Simulation summary

Task: estimate the r2SCAN+rVV10 result for a Mo atom occupying a B lattice site (Mo_B) in hexagonal boron nitride.
Answer: Bader charge of the Mo atom (defect charge +2) 2.09 e, Bader charge of the Mo atom (defect charge +1) 1.86 e, Bader charge of the Mo atom (defect charge -1) 1.45 e and Bader charge of the Mo atom (defect charge -2) 1.22 e